First-principles data

Compound; Space group; Case; Method; Remark; Result; measured
Cu2Ag (110) surface; #139; d_slab = 5.7 Å; PBEsol; -; work function 4.68 eV; -
Mg2RhNiSb2; Ibam; -; PBEsol; -; "density of states within about 0.4 eV of the Fermi level 0.566 states/eV per atom; shear modulus (Hill average) 30.86 GPa; Young's modulus (Hill average) 82.56 GPa; Poisson's ratio (Hill average) 0.338; longitudinal speed of sound in a polycrystal 4.322 km/s; transverse speed of sound in a polycrystal 2.140 km/s"; -
Ba2GeP2; P21/c; Sn substituting for Ge, 1 in 8; r²SCAN+D3(BJ); -; "computed widest gap near the Fermi level 0.707 eV; computed gap between filled and empty levels 0.707 eV"; -
Li2PbGeCl6; R3; neutral Ge-on-Cl antisite (site 2 of 2), 40-atom cell, from the pure elements; r2SCAN; -; formation energy 4.41 eV; -
CrWNbN3; #8; point defect v(W)^{×}, 24-atom supercell, elemental reference states; HSE06; doubtful: it includes the strain energy of another functional's geometry; formation energy 5.25 eV; -
Zn2SSe; Pm; -; r²SCAN+D4; -; "computed widest gap near the Fermi level 2.025 eV; computed gap between filled and empty levels 2.025 eV"; -
CoTa2Si2; #12; -; PBEsol; -; lowest optical phonon at the zone centre (negative if imaginary) 105.0 cm⁻¹; -
TeSeF; #2; atomically thin sheet, 1L; rVV10; -; formation energy -0.72 eV/atom; -
Sc2CsF7; #65; point defect v(F)^{×} (site 2 of 3), 30-atom supercell, elemental reference states; SevenNet-0+D3(BJ) (machine-learned potential); -; formation energy 5.69 eV; -
W7Ti; #229; point defect Hf(Ti), 1/4 substitution; r²SCAN+SOC; doubtful: it includes the strain energy of another functional's geometry; substitution energy 0.63 eV; -
Pd9TiY2; #123; point defect v(Y)^{×}, 24-atom supercell, elemental reference states; r²SCAN+D3(BJ)-ATM; -; formation energy 5.48 eV; -
Mg2Si3O8 (110) surface; #12; d_slab = 9.4 Å; r²SCAN-L; -; ionization energy 7.23 eV; -
InBP2 (11-20) surface; #160; d_slab = 5.4 Å; r2SCAN; -; "mean distance to the nearest neighbour 2.147 Å; distance between the film's outermost nuclei 4.866 Å; shortest distance between two atoms 1.798 Å"; -
NaBaSrO6At; F-43m; -; PBEsol; -; birefringence (extraordinary less ordinary index) 0.000; -
IrRuSrSi2; #119; point defect Mo(Ru), 1/5 substitution; r2SCAN; -; "lattice constant a 4.207 Å; lattice constant c 10.30 Å; mean distance from the doped site to its 4 nearest neighbours 2.437 Å; change in volume per atom 0.773 %"; -
Zn4YCa (100) surface; #71; d_slab = 6.6 Å; r²SCAN+SOC; -; work function 3.34 eV; -
ZrCo4Au; F-43m; neutral Zr vacancy, 24-atom cell; r²SCAN+rVV10; -; "density of states within about 0.4 eV of the Fermi level 0.928 states/eV per atom; spin polarisation near the Fermi level -54.06 %; net spin moment of the cell 26.95 μB; largest spin moment on one atom 1.915 μB"; -
Cu3Pd (10-10) surface; #194; d_slab = 9.0 Å; WC; -; computed band gap 0.00 eV; bulk Cu3Pd (Fm-3m): band gap = 0 eV (a metal, no gap)
AlRuZr; #189; -; PBEsol; -; lowest optical phonon at the zone centre (negative if imaginary) 120.5 cm⁻¹; -
Bi2HgSn2; #2; -; PBEsol; -; elastic Debye temperature 138.0 K; -
Ni3CuSr2Sb4; #21; point defect Pt(Ni) (5-fold site), 1/9 substitution; LDA; -; density of states within about 0.4 eV of the Fermi level 0.484 states/eV per atom; -
AlAg5; -; (11-20) slab, parent-cubic {110} orientation, with a thickness of about 9 Å; r2SCAN; -; density of states within about 0.2 eV of the Fermi level 0.335 states/eV per atom; -
Ge2SbSe3; #2; -; r²SCAN+rVV10; -; density of states within about 0.4 eV of the Fermi level 0.200 states/eV per atom; -
SiGeSb2Se6; #146; -; HSE12; -; computed band gap 0.98 eV; -
HfCaSr5O8; #71; -; HSE06; doubtful: it includes the strain energy of another functional's geometry; energy of mixing from Sr6HfO8 and Ca6HfO8 in the Fm-3m structure 12.25 meV/atom; -
Sn4AuIr; -; (101) slab, ~11 Å slab cut parallel to {111} of the cubic parent structure, with In occupying the outermost Sn sites; HSE06; -; density of states within about 0.2 eV of the Fermi level 0.401 states/eV per atom; -
Sc7Cl12; #148; point defect Y(Sc) (6-fold site), 1/14 substitution; PBEsol; -; substitution energy -0.14 eV; -
Sc4Ir3; R-3m; (0001) surface, 7.3 Å film; HSE06; -; density of states within about 0.2 eV of the Fermi level 0.521 states/eV per atom; -
NiLaSiN (100) surface; #129; d_slab = 3.8 Å; SevenNet-l3i5 (machine-learned potential); -; surface energy 0.92 J/m2; -
Al6Pd4Ca; #187; point defect Pt(Pd) (9-fold site), 1/12 substitution; WC; doubtful: it includes the strain energy of another functional's geometry; substitution energy -0.72 eV; -
Mn2IrRh2PtAlGa; I212121; -; HSE06; doubtful: it includes the strain energy of another functional's geometry; formation energy -0.88 eV/atom; -
Cs3RbBr4; I4/mmm; neutral Rb interstitial, 32-atom cell; HSE06; -; "computed widest gap near the Fermi level 5.170 eV; computed gap between filled and empty levels 0.000 eV"; -